Simulation summary

[r2SCAN] a-GaZnO (Ga:Zn = 1:5), Ga atom (with a share of the trapped electrons; neighbours O at 1.88, 1.89 and 1.97 Å; nearest metal Zn at 2.38 Å; 4.63 Å from the defect) at an O vacancy holding one H (charge -1; as H on metal; the missing O was bonded to 1 Ga and 3 Zn; nearest metals Ga at 1.7 Å, Zn at 1.8 Å, Zn at 2.3 Å, Zn at 2.6 Å and Zn at 3.1 Å) (remark: a learned potential made the glass; it may ionize in a larger cell; metals trap two of the electrons, and in HSE06 such forms are almost never as stable as charge +1): increase in s-electron count within the atomic sphere relative to the same atom without the defect = 0.14
[r2SCAN] non-crystalline InGaZnO4, Zn atom (with a share of the trapped electrons; neighbours O at 2.06, 2.16, 2.17 and 2.26 Å; nearest metal Ga at 2.60 Å; 1.94 Å from the defect) at an O vacancy holding one H (charge -1; as H on metal; the missing O was bonded to 2 Ga and 1 Zn; nearest metals Ga at 1.4 Å, Zn at 1.9 Å, Ga at 2.3 Å, Ga at 3.0 Å and Zn at 3.4 Å) (remark: a learned potential made the glass; it may ionize in a larger cell; metals trap two of the electrons, and in HSE06 such forms are almost never as stable as charge +1): increase in s-electron count within the atomic sphere relative to the same atom without the defect = 0.08
[r2SCAN] amorphous In-Ga oxide (In:Ga = 1:5), Ga atom (with a share of the trapped electrons; neighbours O at 1.86, 1.95 and 1.97 Å; nearest metal In at 2.62 Å; 1.04 Å from the defect) at an O vacancy (charge 0; the missing O was bonded to 2 In and 2 Ga; nearest metals Ga at 1.0 Å, Ga at 2.2 Å, In at 2.2 Å, In at 2.8 Å and Ga at 3.2 Å) (remark: a learned potential made the glass): increase in s-electron count within the atomic sphere relative to the same atom without the defect = 0.16
[r2SCAN] amorphous indium gallium zinc oxide with an atomic ratio of In:Ga:Zn = 1:2:1, Ga atom (with a share of the trapped electrons; neighbours O at 1.96, 1.98 and 2.01 Å; H at 1.76 Å; nearest metal Ga at 2.43 Å; 1.36 Å from the defect) at an O vacancy holding one H (charge -1; as H on metal; the missing O was bonded to 2 Ga and 1 Zn; nearest metals Ga at 1.4 Å, Ga at 2.1 Å, Zn at 2.6 Å, Ga at 2.9 Å and Ga at 3.1 Å) (remark: a learned potential made the glass; it may ionize in a larger cell; metals trap two of the electrons, and in HSE06 such forms are almost never as stable as charge +1): increase in s-electron count within the atomic sphere relative to the same atom without the defect = 0.11